Computed values

monoclinic HfO2, complex formed by a N dopant on an O site and a Si dopant on a Hf site, charge -1, on the O site with 4 Hf at 2.14 to 2.25 Å, atom: Hf with 6 O at 2.07 to 2.27 Å and 1 N at 2.30 Å, 2.3 Å from the defect by DFT (r2SCAN) -> ground-state Bader charge of Hf 2.63 e, defect-induced change in the Bader charge on hafnium -0.02 e